{"compound": "HfZrAg2Ga2(11-20) slab", "space_group": "#187", "method": "r2SCAN meta-GGA", "remark": "on (11−20), with the saddle 0.48 eV below the gas", "activation barrier Ea for dissociative adsorption of NH3(g) calculated with the r2SCAN functional [eV]": 0.00}
{"compound": "InTi3N2(10-10) slab", "space_group": "#194", "method": "r2SCAN meta-GGA", "remark": "on (10−10), with the saddle 0.02 eV below the gas", "activation barrier Ea for dissociative adsorption of NH3(g) calculated with the r2SCAN functional [eV]": 0.00}